In4Ga2As3Sb3 in Pm, neutral gallium-on-antimony antisite (Ga(Sb)) (next to 4 In), vs. pure elements, 24 atoms/cell by OFR2 (remark: doubtful: it includes the strain energy of another functional's geometry) => energy of formation 1.01 eV
Hf2Mo4CN5 in C2, neutral Mo-on-Hf antisite, 36-atom cell, from the pure elements by DFT-PBEsol => energy of formation 1.55 eV